- Pm$\bar{3}$m FeRh (100)/P4/mbm Nb$_3$Si$_2$ (100) interface: r2SCAN+rVV10 ideal work of separation (W$_{sep}$) 4.44 J m-2, shortest nearest-neighbour distance across the interface 2.32 Å, contact potential difference Φ(FeRh) − Φ(Nb$_3$Si$_2$) 0.412 eV
- cubic Li$_2$PtAl (110) (F$\bar{4}$3m): DFT-r2SCAN E$_{vac}$ − E$_F$ 3.87 eV